Simulation summary

Q: What does DFT-PBEsol give for YInSc$_2$N$_4$ (R$\bar{3}$m)?
A: The Debye temperature Θ$_D$ from the average sound velocity is 644.3 K.

Q: What does PET-OMat-S (machine-learned potential) give for LiAu$_3$Lu$_4$ (P4/mmm)?
A: The volume is 22 Å³/atom.